Calculated properties

Compound, Space group, System, Theory, Result
SrLi₂, "P6/mmm, hexagonal", -, r²SCAN, (ρλ)_ab 13.48 10⁻¹⁶ Ω m²; c-axis resistivity–mean free path product 19.43 10⁻¹⁶ Ω m²
BaLaZn₂Ga₂, "P3̄m1, trigonal", -, PBEsol, (ρλ)_ab 20.94 10⁻¹⁶ Ω m²; c-axis resistivity–mean free path product 71.84 10⁻¹⁶ Ω m²; VRH Poisson's ratio 0.246; longitudinal sound velocity vl (polycrystalline) 3.783 km s⁻¹; transverse sound velocity vt of the polycrystalline aggregate 2.196 km s⁻¹; Debye temperature from elastic wave velocities 249.1 K
Zr₂Hf₃Ir, "R3̄m, rhombohedral", -, PBEsol, (ρλ)_ab 16.08 10⁻¹⁶ Ω m²; c-axis resistivity–mean free path product 11.51 10⁻¹⁶ Ω m²; VRH Poisson's ratio 0.306; longitudinal sound velocity vl (polycrystalline) 4.194 km s⁻¹; transverse sound velocity vt of the polycrystalline aggregate 2.219 km s⁻¹; Debye temperature from elastic wave velocities 269.2 K
Y₂CuGa, "P4/mmm, tetragonal", -, r²SCAN, (ρλ)_ab 15.10 10⁻¹⁶ Ω m²; c-axis resistivity–mean free path product 16.75 10⁻¹⁶ Ω m²
WIr, "P4/mmm, tetragonal", -, r2SCAN+rVV10, (ρλ)_ab 7.524 10⁻¹⁶ Ω m²; c-axis resistivity–mean free path product 10.11 10⁻¹⁶ Ω m²
Ag, -, under uniaxial strain of +0.8% in the [111] direction, WC, (ρλ)_ab 8.557 10⁻¹⁶ Ω m²; c-axis resistivity–mean free path product 8.610 10⁻¹⁶ Ω m²; strain energy 0.507 meV per atom; stress along the uniaxial loading direction (positive for tension) 1.290 GPa
Ni₂Al, "I4/mmm, tetragonal", -, r²SCAN, (ρλ)_ab 6.785 10⁻¹⁶ Ω m²; c-axis resistivity–mean free path product 7.540 10⁻¹⁶ Ω m²
HfZn₂Sb, "I4̄m2, tetragonal", -, r²SCAN, (ρλ)_ab 14.80 10⁻¹⁶ Ω m²; c-axis resistivity–mean free path product 23.32 10⁻¹⁶ Ω m²
Ca₂Pt₃Ag, "R3̄m, rhombohedral", -, PBEsol, (ρλ)_ab 14.08 10⁻¹⁶ Ω m²; c-axis resistivity–mean free path product 15.49 10⁻¹⁶ Ω m²; VRH Poisson's ratio 0.309; longitudinal sound velocity vl (polycrystalline) 4.222 km s⁻¹; transverse sound velocity vt of the polycrystalline aggregate 2.218 km s⁻¹; Debye temperature from elastic wave velocities 277.5 K
NbGe, "P6₃/mmc, hexagonal", same cell size and shape as HfGe, PBEsol, (ρλ)_ab 9.385 10⁻¹⁶ Ω m²; c-axis resistivity–mean free path product 6.303 10⁻¹⁶ Ω m²
NbVN2, P3m1, on the lattice of NbAlN2, PBEsol, (ρλ)_ab 14.65 10⁻¹⁶ Ω m²; c-axis resistivity–mean free path product 10.47 10⁻¹⁶ Ω m²
Zr₂SbS, "R3m, rhombohedral", -, r²SCAN, (ρλ)_ab 13.38 10⁻¹⁶ Ω m²; c-axis resistivity–mean free path product 12.99 10⁻¹⁶ Ω m²